{"formula": "rhombohedral RbBrO3", "sg": "R3m", "xc": "at 0 K, r²SCAN", "maximum clamped Pockels coefficient r^S [pm/V]": 2.67, "clamped n³r along the optimal direction [pm/V]": 10.2, "max. n³r^S/ε (ε parallel to the field) [pm/V]": 1.88}
{"formula": "MgRh2Si", "sg": "Fm-3m", "xc": "DFT-r2SCAN", "ρ(300 K) [μΩ·cm]": 6.5}
{"formula": "tetragonal RbK4BH4", "sg": "P-4m2", "xc": "DFT-PBEsol", "mean atomic volume [Å³/atom]": 36.6}
{"formula": "hexagonal Ta2Si2N5", "sg": "P-6m2", "xc": "r²SCAN+rVV10", "transparency bandwidth above the lowest plasmon energy [eV]": 1.17, "width of the energy window where the principal components of Re ε differ in sign [eV]": 0.55, "chroma C*": 1, "lightness L*": 55, "a*": 0.00, "b*": -1}
{"formula": "cubic ScVO4", "sg": "P-43m", "xc": "DFT-r2SCAN", "D_calc [g/cm³]": 3.40, "energy relative to competing phases [meV atom⁻¹]": 178, "cohesion energy [eV atom⁻¹]": 6.30, "observed": "ScVO4 (I41/amd): density = 3.6 g/cm³"}
{"formula": "monoclinic LiPSe3", "sg": "C2/m", "xc": "DFT-r2SCAN", "mean atomic volume [Å³/atom]": 24.2}
{"formula": "orthorhombic ordered Cs0.5Li0.5O", "sg": "Cmcm", "xc": "DFT-r2SCAN", "mean atomic volume [Å³/atom]": 21.4}
{"formula": "cubic LiNiIrGe", "sg": "F-43m", "xc": "DFT-r2SCAN", "magnetic moment per atom [μ_B/atom]": 0.00}
{"formula": "LiSb2Te", "sg": "P-3m1", "xc": "DFT-r2SCAN", "calculated bandgap energy [eV]": 0.00}
{"formula": "hexagonal CaIn2N2", "sg": "P63/mmc", "xc": "DFT-r2SCAN", "bulk modulus K [GPa]": 107}
{"formula": "tetragonal NaTlSe", "sg": "P4/nmm", "xc": "DFT-r2SCAN", "mean atomic volume [Å³/atom]": 28.0}
{"formula": "cubic LuRh3H8", "sg": "Pm-3m", "xc": "DFT-r2SCAN", "D_calc [g/cm³]": 9.02, "cohesion energy [eV atom⁻¹]": 3.49, "N(E_F) [per eV per atom]": 0.134}